compound	case	theory	remark	result
(Gd, Nb)-codoped t-HfO2 (P42/nmc) with dopants on 6.25% and 6.25% of cation sites, respectively	zero stress, one Hf28Gd2Nb2O64 special quasirandom structure (SQS)	HSE06	not checked against measurements; the tetragonal cell is distorted, and is tetragonal only on average; 4f levels left out	theoretical band gap (counting any defect levels) 5.04 eV
the reaction AlH2I* → AlH2* + I* on Al/Rh-terminated RhAl(110)	-	harmonic transition-state theory on RPBE//rev-vdW-DF2	a bond is so stretched that an adsorbate may be little more than its pieces; the barrier may be far too high, as the path may not begin at the reactant's lowest pose; the saddle is mainly another motion than the bond's breaking	log10 of the forward rate constant in s⁻¹ (200 °C) 4.6; log10 of the forward rate constant in s⁻¹ (300 °C) 5.9; log10 of the forward rate constant in s⁻¹ (400 °C) 6.8
unmodified HfO2(001) in the monoclinic phase	ordered monolayer of the carboxylic acid C11H5F17O2 (R-COOH → RCOO* + H*, R = 1H,1H,2H,2H-perfluorodecyl, H* on a surface anion), molecular coverage 2.53 nm⁻², 2 per periodic cell	BEEF-vdW on rev-vdW-DF2 geometries	not checked against measurements; includes a rearrangement of the surface	reaction energy per molecule (from the uncoated surface and the gas, negative if favourable) -2.93 eV
amorphous InGaZnO4 with a low mass density of 5.53 g cm⁻³	O atom (bonded to 2 In and 2 Ga at 1.89 to 2.30 Å), no defects, quench #7	r2SCAN	such values missed their lab check; a learned potential made the glass	quadrupole coupling C_Q of ¹⁷O 3.23 MHz; field-gradient asymmetry η 0.37
amorphous indium-gallium oxide (1:2 In:Ga)	Ga atom (bonded to 4 O at 1.81 to 1.87 Å), no defects, quench #2	LAK on r2SCAN geometries	such values missed their lab check; a learned potential made the glass	quadrupole coupling C_Q of ⁷¹Ga 16.4 MHz
a 6-atom Cu cluster on TiN(111), with a full layer of F in the places of the next N	lowest heaped or upright form	r2SCAN+rVV10	an idealized termination	shortest Cu-Cu distance within the cluster 2.27 Å; shortest distance to a surface F atom 2.04 Å; net Bader charge on the cluster 0.32 e; net Hirshfeld spin moment on the cluster 0.0 μB; adhesion energy against the free cluster frozen in this shape (positive if bound) 1.00 eV
gaseous [Al(vinyl)Cl2]2	-	PBE0-D3(BJ)	-	dipole moment 0.03 D; HOMO energy -8.26 eV; theoretical HOMO-LUMO gap 7.04 eV; zero-point energy 241.6 kJ/mol; standard entropy at 298 K 518 J/(mol K); harmonic wavenumber of the strongest infrared band 499 cm-1
isolated Cl⁰–Br⁰ atom pair	lowest-lying state found, central collision (b = 0), energy in the centre-of-mass frame	scalar-relativistic LDA	not checked against measurements	distance of closest approach (at 1000 eV) 0.525 Å; distance of closest approach (at 3000 eV) 0.3497 Å
reaction chd* → cyclo[CH2CHCHCHCHCH]* + H* on Ru(0001) precovered with 1.9 (EtCp) per nm²	1.59 nm² cell, chd: 1,3-cyclohexadiene	optB88-vdW//rev-vdW-DF2	the same calculation in rev-vdW-DF2 missed its lab check on clean surfaces' barriers; the clean surface's cell may differ in width	energy of the transition state less that on the clean surface, both relative to the gas 0.49 eV
clean Pt(111)	one impact of a neutral 6.8 eV Xe atom, 30° off-normal incidence, aimed along a line 1.27 Å from one top-layer Pt atom and 1.59 Å from another, substrate temperature 0 K, at the instant of maximum force on the projectile	r2SCAN molecular dynamics	one trajectory, not a mean	force on the projectile 12.0 eV/Å; distance from the projectile to the nearest Pt atom 2.16 Å; depth of the projectile (below the host's highest atom, negative above it) -1.76 Å; kinetic energy of the projectile 2.36 eV
polar orthorhombic (Pca21) HfO2 with Zr on 50% of the cation sites, with the dopants filling adjacent cation planes in turn, normal to the polar phase's c axis	stress-free, Hf16Zr16O64 cell, uniform polarization reversal with the polar and spacer layers swapping roles	r2SCAN+rVV10	another path to the same state is lower	volume per cation site (at the transition state) 35.83 Å³; theoretical band gap (at the transition state) 5.11 eV
Ag substituting for Ni at the Σ3 (112)[1-10] symmetric tilt grain boundary in CsCl-type NiAl	boundary loaded with 2.49 solute atoms per nm²	LAK + Landauer transport	the same calculation in r2SCAN missed its lab check on pure metals' clean boundaries; may not be converged	specific resistance added to the clean boundary's 0.010 fΩ m²; specific resistance 0.316 fΩ m²; mean electron reflection probability 24.9 %; Landauer conductance per area 0.7857 ×10¹⁵ S/m²